DFT results

With r2SCAN-L, we obtain for ordered Ga0.25Al0.75As0.75P0.25 [R3m] a volume of 22.2 Å³/atom.
Calculations on BaBeAsH [P3m1] with r2SCAN meta-GGA yield a volume of 18.5 Å³/atom.
With HSE06 hybrid DFT, we obtain for InAl4NAs4 [Imm2] a volume of 20.5 Å³/atom.
Calculations on Ba2Bi2O2S3 [C2/m] (-1.5% biaxial strain in the (100) plane) with r2SCAN meta-GGA yield a volume of 24.5 Å³/atom.